Calculated properties

formula & space group & system & functional & remark & result \\
\hline
the reaction Ru(C2H5)Cp(CO)2* + O* → Ru(C2H4)Cp(CO)2* + OH* on Ru(0001) precovered with 7.5 O per nm² & - & 1.59 nm² cell & r2SCAN+rVV10//rev-vdW-DF2 & the same calculation in rev-vdW-DF2 missed its lab check on clean surfaces' barriers; the clean surface's cell may differ in width & transition-state destabilisation relative to the clean surface, both energies referenced to the gas (positive = less stable) 1.84 eV \\
free-standing Hf$_{0.5}$Zr$_{0.5}$O$_{2}$ slab (parent phase: tetragonal P42/nmc, orientation: (101), cation layers: 5) & - & layered order with alternate Hf and Zr planes, 3.6 × 3.6 × 5.2 Å reference cell for indices, +3% biaxial lattice strain, no surface passivation & r2SCAN+rVV10 & this method missed its lab check; it may have no barrier to the lower form; only metastable & relaxation of the metal-layer spacing d_1,2 compared with the bulk crystal (first layer on the positive side of the polarization) -1.1 %; relaxation of the metal-layer spacing d_2,3 compared with the bulk crystal (first layer on the positive side of the polarization) 0.2 %; relaxation of the metal-layer spacing d_3,4 compared with the bulk crystal (first layer on the positive side of the polarization) 0.4 %; relaxation of the metal-layer spacing d_4,5 compared with the bulk crystal (first layer on the positive side of the polarization) -0.9 % \\
pristine β-Ga$_{2}$O$_{3}$(010) & - & Cl atom (bonded to 2 Ga of the surface) of the adsorbed product of the step MoO2Cl2 → MoO2Cl* + Cl*, θ = 0.73 nm⁻² & PBEsol ΔSCF on r2SCAN+rVV10 geometries & its lab check passed, but had no case like this; the surface is metastable, as it has a lower form; the product may have lower forms & Cl 2p3/2 XPS binding energy referred to the vacuum level of the surface before adsorption and calibrated to a single measured peak 205.41 eV \\
surface reaction HF(ads) → F(ads) + H(ads) on W(110) & - & - & optB88-vdW//rev-vdW-DF2 & the same calculation in rev-vdW-DF2 missed its lab check & E$_{a}$ from the adsorbed reactant 0.10 eV; apparent activation barrier, referenced to the gas-phase reactant -0.21 eV \\
BRe$_{3}$ & Cmcm & - & LAK & not checked against measurements; the lattice has imaginary phonons at 295 K in one or more functionals & G/A (ballistic) across (111) 0.904 ×10¹⁵ S/m²; mean ballistic G/A, averaged over all planes 0.797 ×10¹⁵ S/m² \\
near-interface O vacancy in a-Al$_{2}$O$_{3}$/β-Ga$_{2}$O$_{3}$(-201) & - & 2.6 Å into the amorphous Al2O3 from interface 2, at a site bonded to 3 Al, Fermi level at the VBM of β-Ga2O3, against O2 molecules & DFT-HSE06 & one site in one model; includes a wider rearrangement of the stack; not converged with the cell's size; a lower structure may be missing; not checked against measurements & E$_{f}$ (q = +2) -1.46 eV \\
AlN(0001), with NH2 on three in four of the top Al atoms and NH3 on the rest & - & Ga atom (bonded to 3 C, and to N of the surface) of intact adsorbed GaMe3, coverage 1.00 per nm² & r2SCAN ΔSCF on r2SCAN+rVV10 geometries & not checked against measurements; the slab has an unscreened polarization field & chemical shift of the Ga 2p3/2 binding energy referenced to Ga bonded to 3 C in trimethylgallium (TMG) vapor -2.72 eV; initial-state part of the Ga 2p3/2 shift (relative to Ga bonded to 3 C in gaseous GaMe3) -1.43 eV; final-state (screening) part of the Ga 2p3/2 shift (relative to Ga bonded to 3 C in gaseous GaMe3) -1.29 eV \\
zinc blende Si$_{0.5}$Ge$_{0.5}$ & - & substitutional yttrium impurity at the silicon site, chemically ordered alloy, most stable configuration at every charge state & DFT-r2SCAN & not checked against measurements & lowest eigenvalue of the elastic dipole tensor in charge state +1, with the Fermi level at the VBM (positive for lattice expansion) 3.6 eV; second-largest principal value of the elastic dipole tensor P$_{ij}$ at q = +1 with the Fermi level at the valence band edge (positive sign for expansion) 6.8 eV; elastic dipole tensor, max. principal value (q = +1, E$_{F}$ at VBM, > 0 for expansion) 12.2 eV \\
amorphous phase of In-Ga-Zn-O with 1:3:2 cation stoichiometry & - & O atom (bonded to 2 Ga and 2 Zn; 2.48 Å from the defect) (the lower in coupling of 2 such) at an O vacancy holding two H (charge 0; as two H on metals; the missing O was bonded to 1 Ga and 3 Zn; nearest metals Ga at 1.8 Å, Zn at 2.0 Å, Zn at 2.2 Å, Zn at 2.2 Å and Ga at 3.0 Å) & LAK on r2SCAN geometries & such values missed their lab check; a learned potential made the glass & ¹⁷O NMR quadrupolar coupling parameter C_Q -3.55 MHz \\
Ga-doped wurtzite Al$_{0.83}$Sc$_{0.17}$N with Ga on 50% of cation sites & - & no applied stress, one SQS realization with cell contents Ga$_{24}$Al$_{16}$Sc$_{8}$N$_{48}$ & DFT (LDA) & the same calculation in r2SCAN+rVV10 missed its lab check & kt² 6.7 % \\
monoclinic HfO2 & P21/c & C on O's site next to Sr on Hf's site, charge +2, at a 3-fold site of O, C1 symmetry, local vibrational mode: the highest of 3, mainly a stretch of O-C & RPBE at r2SCAN's lattice & its lab check passed, but had no case like this & harmonic vibrational wavenumber 1291 cm⁻¹ \\
a regular Zn-O bond near the interface of amorphous HfO2 on amorphous InGa3Zn2O8 & - & 0.3 Å into the amorphous HfO2 from interface 1, total charge 0, reaction: Zn-O + H2O → Zn-OH + H-O & HISS & one path at one site in one model; an end point may not be fully relaxed; not checked against measurements & energy of the initial state with respect to the neutral site plus free H$_{2}$O -0.09 eV; TS energy referenced to the separated reactants, neutral site and gas-phase H$_{2}$O 1.11 eV \\